Computed values

At the r2SCAN+U level, K2PuNb3O12 (space group R-3m) shows a volume of 16.3 Å³ per atom.
At the r2SCAN level, Rb2Hg(HF2)F4 (space group C2/m) shows a net magnetic moment of 0.00 μB per atom.
According to HSE06, KInAs2O7 (space group P-1) has a calculated least direct gap of 4.82 eV and a calculated band gap with spin-orbit coupling of 4.79 eV.
At the r2SCAN level, Y4MgCo (space group F-43m) shows a nearest neighbours (Y–Co) of 2.78 Å, a nearest neighbours (Mg–Mg) of 3.03 Å and a nearest neighbours (Y–Mg) of 3.32 Å.
At the r2SCAN level, Pd5Si (space group Cm) shows a plasma frequency of 5.32 eV, a rms Fermi velocity of 5.48 ×10⁵ m/s, a resistivity times mean free path of 10.3 ×10⁻¹⁶ Ω m², a lowest plasma frequency of 4.77 eV, a highest plasma frequency of 5.64 eV and a resistivity times mean free path along best axis of 8.62 ×10⁻¹⁶ Ω m².
According to r2SCAN, Hf2Zn3Ga3 (space group Pmmm) has a mean interband ε2 from 800 to 2500 nm of 12.
At the r2SCAN level, AlCm3TiS7 (space group P63) shows a mean Bader basin volume (Al) of 5.0 Å³, a mean Bader basin volume (Cm) of 19.4 Å³, a mean Bader basin volume (Ti) of 10.3 Å³ and a mean Bader basin volume (S) of 26.5 Å³.
At the r2SCAN+rVV10 level, BaAu2Te2S6 (space group P-1) shows an energy above hull of 141 meV/atom, a cohesive energy of 3.42 eV/atom, a density of 4.84 g/cm³ and a formation energy with spin-orbit coupling of -0.382 eV/atom.
According to r2SCAN+rVV10, 4H-niobium diselenide has a mean Bader basin volume (Nb) of 13.9 Å³ and a mean Bader basin volume (Se) of 26.6 Å³.
According to r2SCAN+rVV10, BaLuCuTe2Se (space group Cmcm) has a band centre from the valence band top (filled shells, Se 4p) of -3.40 eV.
At the r2SCAN shifted to the HSE06 gap level, BaBiGaO4 (space group P21/m) shows a refractive index at 589 nm (along b) of 1.96, a refractive index at 589 nm (at 32° from a) of 1.98 and a refractive index at 589 nm (at 57° from c) of 2.01.
According to r2SCAN, YZnSi (space group P63/mmc) has a unscreened plasma energy of free electrons of 4.36 eV, a least unscreened plasma energy over polarisations of 3.87 eV, a lowest plasmon of 14.90 eV, a sunlight absorbed by an opaque piece of 53 %, a daylight through a 10 nm film of 25 % and a width of hyperbolic range of 0.00 eV.
At the r2SCAN level, LaAu4Sb (space group F-43m) (remark: metallic, and in good metals electrons carry most of the heat) shows a bulk over shear modulus of 13.4, a longitudinal sound speed of 2.96 km/s, a transverse sound speed of 0.77 km/s, a mean sound speed of 0.88 km/s, a Debye temperature of 94 K and a minimum lattice thermal conductivity of 0.32 W/(m K).
According to r2SCAN, Ca2ScRh7As3 (space group I-4m2) has a states at the Fermi level of 0.73 per eV per atom.
According to r2SCAN, Ca4Sb6O19 (space group I23) has an electrons per atom (filled shells, Sb 5s) of 0.7, a band centre from the valence band top (filled shells, Sb 5s) of -8.02 eV, an electrons per atom (filled shells, Sb 5p) of 1.1, a band centre from the valence band top (filled shells, Sb 5p) of -4.58 eV, an electrons per atom (filled shells, O 2p) of 5.1 and a band centre from the valence band top (filled shells, O 2p) of -2.20 eV.
At the r2SCAN level, GdYS3 (space group Pnma) shows a nearest neighbours (Y–S) of 2.73 Å and a nearest neighbours (Gd–S) of 2.76 Å.